First-principles data

formula	symmetry	theory	result
Sr4CaAl9	R-3m	DFT (r2SCAN)	mean Bader charge on strontium atoms 1.22 e; mean Bader charge on calcium atoms 1.34 e; mean Bader charge on aluminum atoms -0.69 e
CeNi	Cmcm	DFT (r2SCAN)	mean Bader charge on cerium atoms 1.09 e; mean Bader charge on nickel atoms -1.09 e
Ba3Ag5	Cmcm	DFT (r2SCAN)	mean Bader charge on barium atoms 1.22 e; mean Bader charge on silver atoms -0.73 e
Ca2ZnSnO5	Cmc2_1	DFT (r2SCAN)	mean Bader charge on calcium atoms 1.57 e; mean Bader charge on zinc atoms 1.27 e; mean Bader charge on tin atoms 2.47 e; mean Bader charge on oxygen atoms -1.38 e
ScNiCuGa	F-43m	DFT (r2SCAN)	mean Bader charge on scandium atoms 1.51 e; mean Bader charge on nickel atoms -0.78 e; mean Bader charge on copper atoms -0.53 e; mean Bader charge on gallium atoms -0.20 e
Ra2NiN2	I4/mmm	DFT (r2SCAN)	mean Bader charge on radium atoms 1.42 e; mean Bader charge on nickel atoms 0.27 e; mean Bader charge on nitrogen atoms -1.56 e
Ti4PSe5	C2/m	DFT (r2SCAN)	mean Bader charge on titanium atoms 1.62 e; mean Bader charge on phosphorus atoms -1.73 e; mean Bader charge on selenium atoms -0.95 e
Sr2ZnAl4Si3	P-4m2	DFT (r2SCAN)	mean Bader charge on strontium atoms 1.35 e; mean Bader charge on zinc atoms -1.08 e; mean Bader charge on aluminum atoms 1.29 e; mean Bader charge on silicon atoms -2.26 e
Tl2Mn3Cl8	C2/m	r²SCAN+U+rVV10	mean Bader charge on thallium atoms 0.77 e; mean Bader charge on manganese atoms 1.46 e; mean Bader charge on chlorine atoms -0.74 e
Fe6CoAl	P4/mmm	DFT (r2SCAN)	mean Bader charge on iron atoms -0.18 e; mean Bader charge on cobalt atoms -0.21 e; mean Bader charge on aluminum atoms 1.32 e
CaScCu2Si2	P-3m1	DFT (r2SCAN)	mean Bader charge on calcium atoms 1.41 e; mean Bader charge on scandium atoms 1.55 e; mean Bader charge on copper atoms -0.56 e; mean Bader charge on silicon atoms -0.92 e
Fr2Te5	C2/m	r²SCAN+rVV10	mean Bader charge on francium atoms 0.77 e; mean Bader charge on tellurium atoms -0.31 e
SiS2-type beryllium iodide	-	r²SCAN+rVV10	mean Bader charge on beryllium atoms 1.62 e; mean Bader charge on iodine atoms -0.81 e
Mg4PdAu5	C2/m	DFT (r2SCAN)	mean Bader charge on magnesium atoms 1.62 e; mean Bader charge on palladium atoms -0.80 e; mean Bader charge on gold atoms -1.14 e
La2Ni3IrSn4	P-4m2	DFT (r2SCAN)	mean Bader charge on lanthanum atoms 1.55 e; mean Bader charge on nickel atoms -0.56 e; mean Bader charge on iridium atoms -1.30 e; mean Bader charge on tin atoms -0.03 e
SrMgBiI	R-3m	r²SCAN+rVV10	mean Bader charge on strontium atoms 1.49 e; mean Bader charge on magnesium atoms 1.52 e; mean Bader charge on bismuth atoms -2.23 e; mean Bader charge on iodine atoms -0.78 e
ordered KBr0.2Cl0.8	R-3m	r²SCAN+rVV10	mean Bader charge on potassium atoms 0.85 e; mean Bader charge on bromine atoms -0.83 e; mean Bader charge on chlorine atoms -0.85 e
CrNiPt	Imm2	DFT (r2SCAN)	mean Bader charge on chromium atoms 0.95 e; mean Bader charge on nickel atoms -0.05 e; mean Bader charge on platinum atoms -0.90 e
NiCuZn2	P4/mmm	DFT (r2SCAN)	mean Bader charge on nickel atoms -0.25 e; mean Bader charge on copper atoms -0.14 e; mean Bader charge on zinc atoms 0.19 e
CaNi4Si6	I-42m	DFT (r2SCAN)	mean Bader charge on calcium atoms 1.33 e; mean Bader charge on nickel atoms -0.62 e; mean Bader charge on silicon atoms 0.19 e
CsSrVS4	P2_1/m	r²SCAN+rVV10	mean Bader charge on cesium atoms 0.84 e; mean Bader charge on strontium atoms 1.56 e; mean Bader charge on vanadium atoms 1.60 e; mean Bader charge on sulfur atoms -1.00 e
Ti3MoN4	Pm-3m	DFT (r2SCAN)	mean Bader charge on titanium atoms 1.82 e; mean Bader charge on molybdenum atoms 1.64 e; mean Bader charge on nitrogen atoms -1.78 e
BaSr2Ge4	Immm	DFT (r2SCAN)	mean Bader charge on barium atoms 1.21 e; mean Bader charge on strontium atoms 1.31 e; mean Bader charge on germanium atoms -0.96 e
SrPd2Ge	Pmmn	DFT (r2SCAN)	mean Bader charge on strontium atoms 1.42 e; mean Bader charge on palladium atoms -0.67 e; mean Bader charge on germanium atoms -0.08 e
Zr5Fe3	P4/mmm	DFT (r2SCAN)	mean Bader charge on zirconium atoms 0.80 e; mean Bader charge on iron atoms -1.33 e
Ag3InF6	P2_1/c	DFT (r2SCAN)	mean Bader charge on silver atoms 0.79 e; mean Bader charge on indium atoms 2.17 e; mean Bader charge on fluorine atoms -0.76 e
Ti2RhPt6	C2/m	DFT (r2SCAN)	mean Bader charge on titanium atoms 1.64 e; mean Bader charge on rhodium atoms -0.23 e; mean Bader charge on platinum atoms -0.51 e
SrIn2	Imma	DFT (r2SCAN)	mean Bader charge on strontium atoms 1.33 e; mean Bader charge on indium atoms -0.66 e
Mg3NbPt4	P4/mmm	DFT (r2SCAN)	mean Bader charge on magnesium atoms 1.61 e; mean Bader charge on niobium atoms 1.25 e; mean Bader charge on platinum atoms -1.52 e
BaMg3Cu	Pm-3m	DFT (r2SCAN)	mean Bader charge on barium atoms 0.90 e; mean Bader charge on magnesium atoms 1.03 e; mean Bader charge on copper atoms -3.99 e
AsPS3	Ima2	r²SCAN+rVV10	mean Bader charge on arsenic atoms 0.77 e; mean Bader charge on phosphorus atoms 1.32 e; mean Bader charge on sulfur atoms -0.70 e
Sn2H3CPO3Cl2	P-1	r²SCAN+rVV10	mean Bader charge on tin atoms 1.43 e; mean Bader charge on hydrogen atoms 0.08 e; mean Bader charge on carbon atoms -0.79 e; mean Bader charge on phosphorus atoms 3.66 e; mean Bader charge on oxygen atoms -1.53 e; mean Bader charge on chlorine atoms -0.68 e